Simulation summary

1. YMgGa6 [P4/mmm]: DFT-r2SCAN partial DOS of Y 4d states at EF per eV and Y atom 0.59, partial DOS of Ga 4s states at EF per eV and Ga atom 0.13, partial DOS of Ga 4p states at EF per eV and Ga atom 0.32
2. Ca5Cd3 [P4/mmm]: DFT-r2SCAN partial DOS of Ca 3d states at EF per eV and Ca atom 0.74, partial DOS of Cd 4d states at EF per eV and Cd atom 0.008
3. SrPtSn2 [P2_1/m]: DFT-r2SCAN partial DOS of Sr 4d states at EF per eV and Sr atom 0.36, partial DOS of Pt 5d states at EF per eV and Pt atom 0.25, partial DOS of Sn 5s states at EF per eV and Sn atom 0.050, partial DOS of Sn 5p states at EF per eV and Sn atom 0.38
4. Ca3Rh2Bi3 [Cmcm]: r2SCAN+rVV10 partial DOS of Ca 3d states at EF per eV and Ca atom 0.28, partial DOS of Rh 4d states at EF per eV and Rh atom 0.67, partial DOS of Bi 6s states at EF per eV and Bi atom 0.026, partial DOS of Bi 6p states at EF per eV and Bi atom 0.39
5. BaRh2Bi2 [Fddd]: r2SCAN+rVV10 partial DOS of Ba 5d states at EF per eV and Ba atom 0.42, partial DOS of Rh 4d states at EF per eV and Rh atom 0.92, partial DOS of Bi 6s states at EF per eV and Bi atom 0.055, partial DOS of Bi 6p states at EF per eV and Bi atom 0.44
6. Ti3V3Sb2 [R32]: DFT-r2SCAN partial DOS of Ti 3d states at EF per eV and Ti atom 1.33, partial DOS of V 3d states at EF per eV and V atom 1.22, partial DOS of Sb 5s states at EF per eV and Sb atom 0.011, partial DOS of Sb 5p states at EF per eV and Sb atom 0.094
7. CaNi2Ga3 [Cmcm]: DFT-r2SCAN partial DOS of Ca 3d states at EF per eV and Ca atom 0.41, partial DOS of Ni 3d states at EF per eV and Ni atom 0.57, partial DOS of Ga 4s states at EF per eV and Ga atom 0.037, partial DOS of Ga 4p states at EF per eV and Ga atom 0.36
8. BaScPt2Ga2 [P-3m1]: DFT-r2SCAN partial DOS of Ba 5d states at EF per eV and Ba atom 0.39, partial DOS of Sc 3d states at EF per eV and Sc atom 0.67, partial DOS of Pt 5d states at EF per eV and Pt atom 0.21, partial DOS of Ga 4s states at EF per eV and Ga atom 0.029, partial DOS of Ga 4p states at EF per eV and Ga atom 0.65